CaS (space group P63/mmc, no. 194), +1% uniaxial strain along [11-20] by DD-PBE0 => computed band gap 3.98 eV [expt.: unstrained CaS (Fm-3m): band gap = 4.4 eV]
low-temperature orthorhombic NaCN (space group Pmmn, no. 59) by hybrid DFT (HSE06) => computed band gap 6.86 eV
Sr2GeO4 (space group I4/mmm), +0.5% biaxial strain in the (001) plane by PET-MAD-S 1.6 (machine-learned potential) => orientation-averaged phonon thermal conductivity at room temperature 8.751 W/m·K, lattice thermal conductivity perpendicular to the c axis at room temperature 9.412 W/m·K, κph ∥ c at room temperature 7.429 W/m·K, mean phonon thermal conductivity κph at room temperature, excluding phonon-isotope scattering 8.804 W/m·K
Cs2KMoBr3F3 (space group Fmm2, no. 42) by r2SCAN+D3(BJ)-ATM (remark: doubtful) => directional harmonic mean hole mass ⟨1/mh*⟩⁻¹ 6.117 m₀
SrSi2-type BaSi2, -1% biaxial strain in the (111) plane by mBJ => computed band gap 0.32 eV [expt.: unstrained BaSi2 (phase not stated): band gap = 1.3 eV (indirect, approximate)]
HP1-SiS2 (space group P21/c) by PET-OMat-S+D3(BJ) (machine-learned potential) => lowest ω_opt(Γ) (< 0 if imaginary) 79.10 1/cm
In3As2 (space group P-3m1, no. 164) by SOGGA11 (remark: doubtful: the cell is unstable against strain in DFT) => second-order elastic constant C11 60.10 GPa, second-order elastic constant C12 79.19 GPa, second-order elastic constant C13 44.55 GPa, second-order elastic constant C33 45.45 GPa, second-order elastic constant C44 30.06 GPa
Ca2FeAgO6 (space group R-3, no. 148) by DFT (r2SCAN) => volume per atom 11.4 Å³ per atom
Cs2SrH4 (space group I4/mmm, no. 139) by DFT-PBEsol (remark: without LO-TO splitting) => highest phonon wavenumber at q = 0 (without LO–TO splitting) 1097 1/cm
NiZnAl (space group Imma, no. 74) by hybrid DFT (HSE06) => computed band gap 0.00 eV
In3AuSb4 (space group I-42m, no. 121) by DFT-PBEsol => density of states within about 0.2 eV of the Fermi energy 0.505 states/eV per atom
Rb2CuBr3Cl (space group Amm2, no. 38) by hybrid DFT (HSE06) (remark: not the ground state) => E_f -1.40 eV per atom
SrTiF6 (space group Fm-3m, no. 225), on the lattice of SrGeF6 by hybrid DFT (HSE06) => computed smallest valence-to-conduction band gap at the same k-point 7.299 eV
In5As2Sb3 (space group Imm2) by DFT (r2SCAN) => unit-cell parameter a 4.511 Å, unit cell dimension b 22.54 Å, unit cell dimension c 6.373 Å, density 5.582 g/cm3, avg. NN distance rNN 2.709 Å
L12 TaRh3, -2.4% uniaxial strain along [110] by DFT (r2SCAN) => density of states within about 0.2 eV of the Fermi energy 0.482 states/eV per atom, average vF 5.659 10⁵ m/s, strain energy 12.43 meV per atom, applied uniaxial stress (σ > 0 for tension) -11.88 GPa
TiIrCoGe (space group I-4m2, no. 119), +2% uniaxial strain along [001] by DFT (r2SCAN) => lowest ω_opt(Γ) (< 0 if imaginary) 120.1 1/cm
AgNaSn2F6 (space group R3, no. 146) by DFT-PBEsol => average electron effective mass 0.83 m₀
Cu2NiPt (space group P4/mmm), on the lattice of Cu2NiCo by DFT (LDA) => net magnetic moment μ 0.00 μB per atom
MgTlO6I (space group P312, no. 149), at 8 GPa by DFT (LDA) => lowest ω_opt(Γ) (< 0 if imaginary) 80.27 1/cm
SbPO4 (space group Cmcm, no. 63) by DFT-PBEsol (remark: doubtful) => directional harmonic mean hole mass ⟨1/mh*⟩⁻¹ 0.635 m₀
BeOsSn (space group I4mm, no. 107) by DFT (LDA) => E_f 0.04 eV per atom
InGa2AlO6 (space group R-3, no. 148) by WC => computed band gap 2.65 eV
LaAu4In2 (space group I4/mmm, no. 139) by hybrid DFT (HSE06) (remark: doubtful: it includes the strain energy of another functional's geometry) => E_f -0.56 eV per atom
Cs2NaGaI4 (space group P2/m, no. 10) by hybrid DFT (HSE06) => computed band gap 3.75 eV